Computed values

Formula, Symmetry, System, Functional, Result
monoclinic Mn6InGa3Al2 intermetallic, Cm, -, PBEsol, lattice constant a 7.716 Å; b-axis lattice constant 7.223 Å; lattice constant c 6.070 Å; crystal density 7.324 g/cc; ⟨dNN⟩ 2.590 Å; lattice angle β of the conventional cell 108.5 deg
monoclinic TaTi2S2Se4, Cm, "-1.5% biaxial strain in the (001) plane, other dimensions held", HSEsol, N(E) within ~0.2 eV of EF 0.317 states/eV per atom